| Formula | Symmetry | Method | Shear modulus [GPa] | Young's modulus [GPa] | Poisson ratio | Density [g/cm³] | Hydrostatic bulk modulus [GPa] | Universal anisotropy index |
|---|---|---|---|---|---|---|---|---|
| Ta3VGe2C2 | P3m1 | r2SCAN | 108 | 276 | 0.28 | 11.7 | 214 | 1.0 |
| Pt₄NiLa | P6/mmm, hexagonal | r2SCAN | 76.3 | 201 | 0.32 | 15.2 | 185 | 0.04 |